Simulation summary

* TiN(111), with a full layer of O in the places of the next N, and H on one O in three versus methylated amorphous SiO2 (a model of SiOCH), with 2.8 Si-CH3 and 1.4 OH per nm², initial uptake of bis(ethylcyclopentadienyl)ruthenium after the inhibitor (dimethylamino)trimethylsilane (100 Pa; a full layer wherever it stays), precursor at 10 Pa: transition-state theory on optB88-vdW//r2SCAN+rVV10 (no better than guessing on published processes) (remark: r2SCAN+rVV10 missed its lab check on sticking probabilities; first steps on ideal surfaces, not a film's selectivity; one patch of a glass that a learned potential made; the limits are for a further step that takes 1 s or no time; the slab may have a lower form; this approach missed its lab check on selectivity; uptake on oxidised TiN is rough) lower bound on log₁₀(r_TiN,ox/r_SiOCH) for oxidized TiN at 150 °C 12.2, upper bound of the log10 uptake-rate ratio of oxidised TiN to SiOCH at 150 °C 24.5